1. the gas-phase dissociative electron attachment e⁻ + ReO3H → ReO2H⁻ + O: r2SCAN-D4//ωB97X-D3(BJ) (remark: not checked against measurements) thermochemical threshold energy at 0 K 4.60 eV
2. the reaction cyclo[C(CH2CH3)(O)CHCHCHCH]* → CH3CH2C(O)CHCHCHCH* on Ir(111): r2SCAN+rVV10//rev-vdW-DF2 (remark: the same calculation in rev-vdW-DF2 missed its lab check) activation barrier from the adsorbed reactant 0.74 eV
3. amorphous InGaZnO4, O atom (bonded to 1 Ga and 2 Zn; to 1 Ga and 3 Zn without the defect; 2.96 Å from the defect) at an O vacancy (charge +2; the missing O was bonded to 2 In, 1 Ga and 1 Zn; nearest metals Zn at 2.5 Å, In at 2.5 Å, Ga at 2.7 Å, In at 2.8 Å and Zn at 3.1 Å): r2SCAN meta-GGA (remark: not checked against measurements; a learned potential made the glass; without the cell's charged background, about 0.2 eV higher per unit of positive charge; with the core hole its sign may differ) initial-state O 1s binding-energy shift (relative to its element's mean in the defect-free film) -0.04 eV, initial-state O 1s binding-energy shift (relative to the same atom without the defect) -0.49 eV
4. CH3C(CH)N on Si-terminated CoSi2(111): optB88-vdW//rev-vdW-DF2 (remark: the same calculation in rev-vdW-DF2 missed its lab check) formation energy (against CH4(g), NH3(g) and H2(g)) 2.70 eV
5. gas-phase reaction CoCp(CO) + SiH3OH → CoH(OSiH3)Cp(CO), second reactant: a molecular model of a lone silanol, in its smallest model; surface modeled: silica: ωB97M-V//ωB97X-D3(BJ) Eckart tunneling factor at the highest transition state (100 °C, singlet path) 2.9, Eckart tunneling factor at the highest transition state (200 °C, singlet path) 1.9, Eckart tunneling factor at the highest transition state (300 °C, singlet path) 1.5, Eckart tunneling factor at the highest transition state (400 °C, singlet path) 1.4
6. the gas-phase dissociation AlH3(CO) → AlH2(CO) + H: CCSD(T)//ωB97X-D3(BJ) (remark: not checked against measurements) bond dissociation energy at 0 K 3.30 eV
7. gas-phase reaction SnCl3(OEt) → SnHCl3 + MeCHO: r2SCAN-D4//PBE0-D3(BJ) (remark: not checked against measurements) reaction enthalpy at 298 K 87.5 kJ/mol
8. gas-phase reaction TeH(SiMe3) → TeH + SiMe3: a collision-limit estimate on ωB97M(2)//PBE0-D3(BJ) (remark: not checked against measurements; spin-orbit coupling is treated only roughly) log10 of an upper bound on the high-pressure rate constant in s⁻¹ (200 °C) -14.9, log10 of an upper bound on the high-pressure rate constant in s⁻¹ (300 °C) -9.4, log10 of an upper bound on the high-pressure rate constant in s⁻¹ (400 °C) -5.5
9. Sc2O3 with an amorphous structure, reaction Sc-O + H2O → Sc-OH + H-O of one molecule with one Sc-O bond, at one 2.11 Å bond picked for a low transition state and for a low product, with the attacked Sc bonded to 6 O, and the leaving O to 4 Sc at angles of 101°, 104° and 113° to the bond, before the molecule comes: r2SCAN+rVV10 (remark: a learned potential made the glass) Bader charge of the attacked Sc 2.05 e, Bader charge of the leaving O -1.37 e
10. an O vacancy holding one H in amorphous In-Ga-Zn oxide (In:Ga:Zn = 1:2:1), charge 0, with H bonded to Ga at 1.56 Å, and 2.73 Å from the nearest O: r2SCAN meta-GGA (remark: a learned potential made the glass) Bader charge of H -0.41 e
11. NH2NH on acac-precovered Rh(111) (1.3 acac/nm²), 1.57 nm² cell, acac: acetylacetonate: RPBE//rev-vdW-DF2 (remark: the same calculation in rev-vdW-DF2 missed its lab check on clean surfaces; the clean surface's cell may differ in width) change in adsorption energy from the clean surface (positive if weaker) -0.04 eV
12. fcc Cu Σ9 (221)[1-10] symmetrical tilt grain boundary with Mn impurity, solute coverage of one atom per 0.77 nm²: RPBE (remark: only its sign in r2SCAN was checked against measurements) Rice-Wang change in the work of separation per solute atom (negative if embrittling) (solute left where the cleavage finds it) 0.12 eV
13. fragmentation of adsorbed Al(CH3)2F into Al(CH3)F and CH3 adspecies on Al-terminated Al3Ta(110): optB88-vdW//rev-vdW-DF2 (remark: this method puts whole depositions too far uphill) reaction energy (each species adsorbed separately) 0.25 eV
14. SiF3N(CH3)2* → N(CH3)2* + SiF3* reaction on silicon-terminated PtSi(011) (axes b < a < c): rev-vdW-DF2 (remark: this method missed its lab check) activation barrier from the adsorbed reactant 0.30 eV, energy of the transition state relative to the gas-phase reactant -0.51 eV
15. h-BN-like Al0.75Sc0.25N with 16.7% La substitution on the cation sublattice, layers constrained to be planar, -2% biaxial strain relative to the wurtzite phase's (0001) plane, one Al28Sc12La8N48 SQS cell: DFT (PBEsol) (remark: the same calculation in HSE06 missed its lab check) calculated band gap (counting any defect levels) 1.68 eV
16. an isolated pair of neutral Sb atoms, lowest electronic state found, relative to the separate atoms: scalar-relativistic PBE0 (remark: not checked against measurements) interaction energy (1.4 Å apart) 53.99 eV, interaction energy (1.5 Å apart) 35.54 eV, interaction energy (1.6 Å apart) 22.98 eV, interaction energy (1.8 Å apart) 8.250 eV, interaction energy (2 Å apart) 1.262 eV, interaction energy (2.2 Å apart) -1.742 eV